Simulation summary

DFT-PBEsol run on orthorhombic MnFe5PtCo (space group Amm2, No. 38), at 7.5 GPa finished: maximum first-shell Mn–neighbour separation r_max = 2.981 Å, relative volume variation = -3.527 %